Compound  Symmetry  System  Functional  Remark  Calculated band gap Eg [eV]
(100)-oriented orthorhombic CrInO3 surface  Pnma  t_film = 10.7 Å  vdW-DF2  not the ground state; doubtful: the gap is so narrow that the bands may be crossed or inverted  0.1